[r²SCAN] ReIr3 (space group P63/mmc), (30-31) surface: E_vac − E_F = 5.34 eV
[GGA-PBEsol] Be3Al2Ge3As8 (space group I-43m): calculated E_gap = 0.55 eV
[r²SCAN] BaLa2Ni3Sn6 (space group Cmcm): calculated E_gap = 0.00 eV
[r²SCAN] Mn2Al3Si (space group C2): mean E_vac for a set of vacancies = 1.37 eV
[r²SCAN] CaN7 (space group Fmmm): ρ_calc = 1.36 g/cc, energy above the convex hull of competing phases = 94 meV per atom, atomisation energy per atom = 4.61 eV atom⁻¹, density of states at the Fermi level = 0.36 per eV per atom
[r²SCAN] CsTa8Si2Te8 (space group P4/m): mean atomic volume = 28.1 A^3/atom
[r2SCANh] CuZn10GaS12 (space group P3): formation energy = -0.97 eV atom⁻¹
[r²SCAN] Zr4Ge3As4Te (space group Pmm2): formation energy = -0.86 eV atom⁻¹
[r²SCAN] VRu3Ir2 (space group Cmcm): minimum plasma frequency over all directions = 3.79 eV, intraband plasma frequency maximised over crystal directions = 4.81 eV, electron mean free path–resistivity product λρ_0 = 11.3 10⁻¹⁶ Ω m², resistivity–mean free path product along the most favorable axis = 9.8 10⁻¹⁶ Ω m², (ρλ)_max (worst axis) = 15.4 10⁻¹⁶ Ω m², root mean square Fermi velocity = 3.93 10⁵ m/s
[the study of adsorption in BEEF-vdW (on RPBE's structures)] Ag3Ga2Te5(100) slab (space group Imm2), slab: large: Bayesian error estimate for the COOH adsorption energy (BEEF-vdW) = 0.23 eV, Bayesian error estimate for the HCOO adsorption energy (BEEF-vdW) = 0.20 eV, BEEF-vdW ensemble standard deviation of E_ads(COOH) − E_ads(HCOO) = 0.13 eV
[r2SCAN+U] Sr16Co7AuMo8O48 (space group P-1): ρ_calc = 5.86 g/cc, energy above the convex hull of competing phases = 33 meV per atom
[HSE] Ti2O3(HF)(OH)F·2H2O (space group P-1): calculated minimum direct band gap = 4.67 eV
[r²SCAN] Ta3Co3GaSiAs(120) slab (space group P212121), treated as non-magnetic: E_surf = 2.57 J/m^2
[HSE] Ba2O(O2) (space group P4/nmm): calculated E_gap = 2.87 eV
[r²SCAN] K2Au3Te3 (space group P63/mcm): magnetic moment = 0.00 μ_B/atom
[r²SCAN] BaLaZr3Os2SnS (space group P4/nmm): mean atomic volume = 25.2 A^3/atom
[HSE] AcFeO3 (space group R-3c): calculated minimum direct band gap = 3.77 eV, ρ_calc = 8.75 g/cc, energy above the convex hull of competing phases = -88 meV per atom
[r2SCAN+rVV10] NaHoSe2 (space group R-3m): mean atomic volume = 24.8 A^3/atom
[r²SCAN] Mg7Pt8Tl (space group P4/mmm): ρ_calc = 12.70 g/cc, atomisation energy per atom = 4.51 eV atom⁻¹, density of states at the Fermi level = 0.201 per eV per atom
[r2SCAN+U+V (U and V by linear response)] Mo2O5 (space group Pmmn), element: Mo: largest magnetic moment on any atom calculated with r2SCAN+U+V = 0.40 μB
[r²SCAN] Gd3NTe3(001) slab (space group Pnma): E_surf = 0.31 J/m^2
[r²SCAN] Pd3Cu(02-21) slab (space group P-3m1): E_vac − E_F = 5.11 eV
[r²SCAN] Na14Cd3Sb4O20 (space group P-1), (100) surface, another cut: E_surf = 0.93 J/m^2
[r²SCAN] MgZnO2 (space group Pna21), (320) surface: E_surf = 1.36 J/m^2